Computed values

## Al3Nb (I4/mmm), W-for-Nb substitution
PBEsol on r2SCAN geometries results
remark: not checked against measurements
solution energy of W relative to bulk W and bulk Nb: 1.06 eV

## N(CH3)2 adsorbed on the Pt(111) surface
rev-vdW-DF2 results
remark: this method missed its lab check
formation energy taking CH4(g), NH3(g) and H2(g) as reference states: 1.49 eV

## amorphous indium gallium oxide with an atomic In:Ga ratio of 3:1, In atom (bonded to 6 O at 2.13 to 2.27 Å), non-defective cell, melt-quench realization 8
LAK on r2SCAN geometries results
remark: such values missed their lab check, which had only other elements; a learned potential made the glass
¹¹⁵In nuclear quadrupole coupling constant (C_Q): -144 MHz

## ZrN (Fm-3m), interstitial O, under 1 bar of O2, if no compound forms
PBEsol on rescaled r2SCAN geometries results
remark: not checked against measurements
log10 of the equilibrium concentration of dissolved O in atoms per host atom at 400 °C: -2.6
log10 of the equilibrium concentration of dissolved O in atoms per host atom at 800 °C: -3.5

## polar orthorhombic (Pca21) Hf0.5Zr0.5O2, (011) film at -2% biaxial strain, one quasi-random Hf16Zr16O64 cell, uniform polarization reversal through the tetragonal structure
DFT (LDA) results
remark: the same calculation in r2SCAN+rVV10 missed its lab check; real films switch at far lower fields
intrinsic coercive field from the maximum slope of the switching path, forward: 13.0 MV/cm
homogeneous-switching coercive field from the path's steepest slope, backward: 13.8 MV/cm

## oxygen vacancy with 2 incorporated hydrogen atoms near the interface of amorphous HfO2 on amorphous InGa3Zn2O8, 0.7 Å into the a-InGa3Zn2O8 from interface 1
DFT-HSE06 results
remark: one site in one model; a nearby site is lower; a lower state of another sort isn't counted; a lower structure may be missing; the passivant doesn't stay bonded at the defect; not checked against measurements
Eb relative to 2 free H atoms (positive if bound), at fixed charge q = +2: 5.30 eV

## O-Hf2 dangling bond near the amorphous-HfO2/monolayer-MoS2 heterointerface, 1.4 Å into the amorphous HfO2 from interface 2, total charge +1, reaction: O-H + H on an anion → bare O + H2
HISS results
remark: one path at one site in one model; not checked against measurements
energy of the initial state relative to the neutral dangling bond alone, H2 in the gas and a hole at the valence edge of monolayer MoS2: -5.74 eV

## tetragonal (P42/nmc) HfO2 with Si on 6.25% of the cation sites and Sn on 6.25% of the cation sites, stress-free, one quasi-random Hf28Si2Sn2O64 cell
r2SCAN+rVV10 results
remark: this method missed its lab check; the tetragonal cell is distorted, and is tetragonal only on average; functionals disagree widely
mean strain-clamped static permittivity, electronic plus ionic: 31.2
lowest principal static dielectric constant at constant strain: 16.6
middle principal static relative permittivity at fixed strain: 37.1
highest principal static relative permittivity at constant strain: 40.1

## ordered Hf0.5Zr0.5O2 (Pc), W-for-Hf substitution adjacent to a Ga-for-Hf substitution, polar orthorhombic phase, Hf and Zr in alternate (001) planes, charge 0, spin 1/2, about C1 symmetry, nucleus: Zr with 7 O at 2.02 to 2.32 Å, 3.46 Å from the atom with the most spin
r2SCAN on HSE06 geometries results
remark: not checked against measurements; the sign means little, as η is near 1
quadrupolar coupling constant of ⁹¹Zr: 24.8 MHz

## Al2SiO5 with an amorphous structure, reaction Al-O + H2 → Al-H + H-O of one molecule with one Al-O bond, for cleavage of one 1.92 Å bond selected for a low transition-state energy, where the attacked Al has 5 O neighbors and the departing O has 3 Al neighbors, with angles of 124° and 127° to the bond at that O
r2SCAN+rVV10 results
remark: a learned potential made the glass
zero-point contribution to the precursor-state energy (referenced to the gas-phase molecule and pristine glass): 0.11 eV
ZPE correction to the TS energy (relative to the gas-phase molecule and the empty glass): 0.14 eV
ΔZPE of reaction (vs. free molecule + bare glass): 0.23 eV

## K_Ru in a-Ru72B28, mean of the per-site values
DFT-r2SCAN results
remark: not checked against measurements; a learned potential made the glass
substitution energy relative to bulk K and bulk Ru: 4.65 eV

## wurtzite GaN (P63mc), B on Ga's site next to Be on Ga's site, in its lowest form at each charge
DFT-HSE06 results
remark: not checked against measurements
ΔE^f (q = 0, hydrostatic, ΔV/V0 = -1.5%): -309 meV
ΔE^f (q = 0, hydrostatic, ΔV/V0 = +1.5%): 291 meV
E_form(ε_biax = -2%) − E_form(ε_biax = 0), (001) plane, q = 0: -802 meV
E_form(ε_biax = +2%) − E_form(ε_biax = 0), (001) plane, q = 0: 724 meV
change in defect formation energy at -1% strain under uniaxial stress along [100] for charge state 0, most favorable orientation: -135 meV
change in defect formation energy at +1% strain under uniaxial stress along [100] for charge state 0, most favorable orientation: 126 meV

## one additional O atom incorporated in an amorphous Ti38B25N37 matrix, mean across simulation boxes, uncorrected for zero-point motion
DFT-r2SCAN results
remark: not checked against measurements; a cell of the glass isn't fully settled; a most stable site has a host atom moved to another place, and a lower one may have been missed; a site's energy may be too low, if the glass itself settled; a learned potential made the glass
solution energy per atom at the most stable site relative to triplet O2 gas: -4.69 eV

## wurtzite AlN, vacant N site adjacent to a Si-for-Al substitution, charge -3, spin 1/2, about Cs symmetry, nucleus: Al with 4 N at 1.83 to 2.03 Å, 2.77 Å from the atom with the most spin
PBEsol on HSE06 geometries results
N↑ − N↓ in the atom's Voronoi cell: 0.001 electrons

## InGaZnO4, recoiling O atom, layered, Ga/Zn-ordered structure, axes b < a < c, bonded to 3 In and 1 Zn, 182-atom cell at 0 K, kicked about 3° off [001], 60° from pointing at a bonded neighbour, on a line that passes 1.7 Å from the Zn atom 4.1 Å ahead, one trajectory after a recoil of 14.3 eV
r2SCAN molecular dynamics results
remark: may be off, as a trajectory didn't conserve energy well
primary knock-on atom (PKA) kinetic energy Ek at a simulation time of 314.17 fs: 0.01 eV
primary knock-on atom (PKA) kinetic energy Ek at a simulation time of 467.92 fs: 0.01 eV

## amorphous indium zinc oxide with an atomic In:Zn ratio of 1:3, O atom (bonded to 4 Zn; 2.85 Å from the defect) at an O vacancy holding one H (charge -1; as H on metal; the missing O was bonded to 1 In and 3 Zn; nearest metals Zn at 1.5 Å, Zn at 1.9 Å, In at 2.2 Å, Zn at 2.7 Å and Zn at 2.9 Å)
LAK on r2SCAN geometries results
remark: such values missed their lab check; a learned potential made the glass; it may ionize in a larger cell; metals trap two of the electrons, and in HSE06 such forms are almost never as stable as charge +1
electric quadrupole coupling constant C_Q of the O-17 nucleus: -1.71 MHz

## the reaction Si2H6* → SiH3SiH2* + H* on Ru(0001) precovered with 5.9 Cl per nm², 1.02 nm² cell
harmonic transition-state theory on optB88-vdW//rev-vdW-DF2 results
remark: the same calculation in rev-vdW-DF2 missed its lab check on clean surfaces' barriers; an adsorbate has partly split
log10 of the reverse rate coefficient in s⁻¹ per surface site at 300 °C, for unit coverages of the reacting species: 8.9

## amorphous 10:1:1 indium-gallium-zinc oxide, In atom (with a share of the trapped electrons; neighbours O at 2.16, 2.19, 2.27 and 2.32 Å; nearest metal In at 2.99 Å; 2.04 Å from the defect) at an O vacancy holding one H (charge -1; as H on metal; the missing O was bonded to 4 In; nearest metals In at 2.0 Å, In at 2.0 Å, In at 2.5 Å, In at 2.5 Å and Zn at 3.4 Å)
DFT-r2SCAN results
remark: not checked against measurements; a learned potential made the glass; it may ionize in a larger cell; metals trap two of the electrons, and in HSE06 such forms are almost never as stable as charge +1; without the cell's charged background, about 0.2 eV higher per unit of positive charge; with the core hole its sign may differ
initial-state ΔBE(In 1s) vs. the In mean in the defect-free film: 0.24 eV
defect-induced initial-state shift in the In 1s binding energy of the same atom: 0.05 eV

## amorphous 3:1:1 indium-gallium-zinc oxide, Ga atom (bonded to 4 O; 3.51 Å from the defect) at interstitial H (charge -1; as H on metal; nearest metals In at 1.8 Å, In at 1.9 Å, In at 3.1 Å, In at 3.3 Å and Ga at 3.4 Å)
HSE06 on r2SCAN geometries results
remark: such values missed their lab check; a learned potential made the glass; usually not the lowest form at this charge
⁷¹Ga quadrupole coupling constant (C_Q): 14.1 MHz

## CHOH* → COH* + H* on Ir(100)
optB88-vdW//rev-vdW-DF2 results
remark: not checked against measurements
surface reaction energy ΔE, each adsorbate in its own cell: -0.47 eV

## unmodified silver (111), ordered monolayer of the phosphonic acid C6H7O3P (R-PO(OH)2 → RPO3H* + ½ H2, R = phenyl), surface density 3.97 molecules per nm², 2 in each cell
rev-vdW-DF2 results
remark: this kind of calculation missed its lab check; such changes were mostly too negative
work function shift ΔΦ on coating: -0.67 eV

## amorphous gallium zinc oxide with an atomic Ga:Zn ratio of 1:1, Ga atom (bonded to 4 O; 2.81 Å from the defect) at interstitial H (charge -1; as a hydroxyl; nearest metals Zn at 2.4 Å, Zn at 2.5 Å, Ga at 2.6 Å, Ga at 2.8 Å and Zn at 3.0 Å)
DFT-r2SCAN results
remark: not checked against measurements; a learned potential made the glass; metals trap two of the electrons; includes a lasting rearrangement of the glass; without the cell's charged background, about 0.2 eV higher per unit of positive charge; with the core hole its sign may differ
initial-state ΔBE(Ga 1s) vs. the Ga mean in the defect-free film: -0.49 eV
defect-induced initial-state shift in the Ga 1s binding energy of the same atom: -0.06 eV

## clean GaAs(110), reaction H2O(g) → OH* + H* (dissociative adsorption; OH goes to the Ga atom and H to the As atom) at two bonded surface atoms (bare Ga and bare As), 1.35 nm² cell
ωB97M-V//r2SCAN+rVV10 results
remark: r2SCAN+rVV10 missed its lab check on barriers
Ea (relative to the adsorbed state): 1.71 eV
ETS relative to separated reactants: 0.78 eV
barrier for the reverse reaction: 0.81 eV

## BCl3 adsorbed on hydroxylated tetragonal SrTiO3(001), SrO-ended, with 3.3 OH that bridge two Sr and 3.3 lattice OH per nm², coverage 0.83 per nm², reacted: split into BCl2 (on O and Sr) and Cl (on Sr), 1 B-Cl bond opened
r2SCAN+rVV10 results
remark: not checked against measurements; the real surface's reconstruction is left out; the surface is metastable, as it has a lower form; other products may be lower
adsorption energy of the reacted state relative to the gas-phase molecule (negative if exothermic): -3.47 eV

## amorphous 5:1:6 indium-gallium-zinc oxide, interstitial H (charge 0; as H on metal; nearest metals Zn at 1.7 Å, In at 2.5 Å, Zn at 3.1 Å, In at 3.1 Å and In at 3.3 Å)
DFT-HSE06 results
remark: not checked against measurements; a learned potential made the glass; the structure isn't a minimum in HSE06
negative-U indicator E(q) − [E(q+1) + E(q−1)]/2, positive if this form is never stable, counting only the hydride at -1: 1.99 eV

## a-Si3N4 carrying 4.3 F and 4.3 NH per square nanometre, surface N atom (bonded to H and Si, and to O of the adsorbate; 0.1 Å below the adsorbate-free surface's top heavy atom) beside reacted O2 (split into O (on N) and O (on Si)), adsorbed at an areal density of 0.86/nm²
r2SCAN on r2SCAN+rVV10 geometries results
remark: one small patch, and a learned potential made the glass; the surface is metastable, as it has a lower form; other products may be lower
ground-state partial charge on N from Bader analysis: -0.84 e
Bader charge on N in the core-hole state, including the charge of the hole: -0.85 e

## the second transition state in the aqueous cleavage of the Si-O bond of Si(OSiH3)2F-OSiH3 (a cluster model of SiO2) by acid hydrolysis with H3O⁺, 3 further explicit waters, etchant at 1 mol/L, associative path; at this point: 2 H transfers
ωB97M-V/SMD//B3LYP-D4 results
WBI of the Si–O bond to the leaving group: 0.72
q_IAO(central Si): 1.93 e
IAO charge q(O) of the leaving atom: -1.01 e

## fluorinated (-111) face of monoclinic-phase HfO2 carrying 18.3 fluorine atoms per square nanometer, C atom (bonded to O and Co; C-O 1.14 Å, C-Co 1.73 Å) of intact adsorbed CoCp(CO)2, adsorbed at an areal density of 0.76/nm²
r2SCAN ΔSCF on r2SCAN+rVV10 geometries results
remark: its lab check passed, but had no case like this; the surface is metastable, as it has a lower form; a bond of the surface opens
C 1s BE (vs. E_vac of the adsorbate-free surface, one-point calibration to experiment): 293.22 eV

## near-interface O dangling bond (one Si back-bond) for SiO2 on Si0.75Ge0.25(110) biaxially strained to the Si lattice constant, 5.7 Å into the amorphous SiO2 from interface 1, total charge 0, reaction: O-H → bare O + H on a nearby anion
HISS results
remark: one path at one site in one model; not checked against measurements
ETS − EIS: 2.72 eV
reverse energy barrier: 0.14 eV
energy of reaction (final minus initial state): 2.58 eV

## alpha-quartz SiO2 (P3221), Ge on Si's site next to interstitial K, charge 0, spin 1/2, about C1 symmetry, nucleus: Si with 4 O at 1.60 to 1.65 Å, 3.3 Å from the atom with the most spin
DFT-HSE06 results
remark: this charge is never the stable one; the isotropic part lacks core polarization
²⁹Si isotropic hyperfine coupling constant: -5.11 MHz
A_dip(²⁹Si) (A∥ = A_iso + 2A_dip): -0.68 MHz

## wurtzite ZnS with Cd on 8.33% of the cation sites, stress-free, one quasi-random Zn44Cd4S48 cell
DFT-HSE06 results
remark: not checked against measurements
piezoelectric coupling coefficient kt^2: 0.3 %

## amorphous 1:1:2 indium-gallium-zinc oxide, Zn atom (bonded to 5 O; to 4 O without the defect; 2.41 Å from the defect) at interstitial H (charge +1; as a hydroxyl; nearest metals Zn at 2.4 Å, Zn at 2.4 Å, Zn at 2.5 Å, In at 2.7 Å and Zn at 2.8 Å)
LAK on r2SCAN geometries results
remark: such values missed their lab check; a learned potential made the glass; includes a lasting rearrangement of the glass
⁶⁷Zn NMR quadrupolar coupling parameter C_Q: -9.1 MHz